Simulation summary

VSe$_2$, ultrathin sheet, cell parameters taken from NbSe$_2$ by PBEsol => lowest Γ-point phonon frequency excluding acoustic modes (imaginary reported as negative) 112.2 cm⁻¹
Sn3Si (P-4m2), -3% biaxial strain in the (100) plane by PBE => volume per atom 31.0 Å^3/atom
Sb3InS3Se3 (R3m) by r2SCAN+D4 => electron band mass 0.19 m₀
HfOSe (F-43m) by PBEsol => lowest Γ-point phonon frequency excluding acoustic modes (imaginary reported as negative) -109.3 cm⁻¹